{"formula": "ZnCdO2 (11-20)", "sg": "P3m1", "case": "film 5.1 angstroms in thickness", "xc": "GGA-PBEsol", "ionization energy [eV]": 5.82}